Simulation summary

| Compound | Symmetry | System | Theory | Result |
|---|---|---|---|---|
| Y2Ir3Ga | R-3m | neutral Ir-on-Y antisite, 48-atom cell, from the pure elements | DFT (r2SCAN) | formation energy 2.85 eV |
| NiCoIr2(100) surface | I-4m2, no. 119 | d_slab = 3.6 Å | DFT (r2SCAN) | density of states within about 0.2 eV of the Fermi level 1.009 states/eV per atom; spin polarisation near the Fermi level -41.42 %; largest spin moment on one atom 2.151 μB |